HSE run on Sn2CGe (P63mc) (remark: without LO-TO splitting) finished: highest zone-center phonon = 550 cm-1
HSE run on GdCuOSe (P4/nmm, no. 129) (remark: without LO-TO splitting) finished: highest zone-center phonon = 503 cm-1
rVV10 run on As2Se3 (P-3m1) (remark: without LO-TO splitting) finished: highest zone-center phonon = 235 cm-1
GGA-PBEsol run on Ca2FeO3 (P-3m1, no. 164) (remark: without LO-TO splitting) finished: highest zone-center phonon = 497 cm-1
HSE run on Cu4ZnAl (C2/m, no. 12) (remark: without LO-TO splitting) finished: highest zone-center phonon = 301 cm-1
r²SCAN run on LaCuSb (P-6m2) (remark: without LO-TO splitting) finished: highest zone-center phonon = 213 cm-1
r²SCAN run on Zn3CdO2S2 (C2, no. 5), +2% biaxial strain parallel to (001) (remark: without LO-TO splitting) finished: highest zone-center phonon = 457 cm-1
r²SCAN run on LiSc2NbO6 (R3, no. 146) (remark: without LO-TO splitting) finished: highest zone-center phonon = 733 cm-1
r²SCAN run on In4AlPSb4 (R3m, no. 160), in the unit cell of Ga4AlPSb4 (remark: without LO-TO splitting) finished: highest zone-center phonon = 374 cm-1
HSE run on Ta5Cu (Cmmm, no. 65) (remark: without LO-TO splitting) finished: highest zone-center phonon = 189 cm-1
GGA-PBEsol run on FeAu (P4/nmm, no. 129) (remark: without LO-TO splitting) finished: highest zone-center phonon = 244 cm-1
PET-OMat-S (machine-learned potential) run on TaVSiC3 (P3m1, no. 156) (remark: without LO-TO splitting) finished: highest zone-center phonon = 720 cm-1
r²SCAN run on Al4AsSbBi2 (P2/m), at 1.5 GPa (remark: without LO-TO splitting) finished: highest zone-center phonon = 283 cm-1
LDA run on InAl2PAs2 (I-4m2, no. 119) (remark: without LO-TO splitting) finished: highest zone-center phonon = 404 cm-1
GGA-PBEsol run on Hf2BiN (P63/mmc, no. 194) (remark: without LO-TO splitting) finished: highest zone-center phonon = 492 cm-1
PET-MAD-S 1.6 (machine-learned potential) run on Mg2Zn3Se5 (R3m, no. 160) (remark: without LO-TO splitting) finished: highest zone-center phonon = 334 cm-1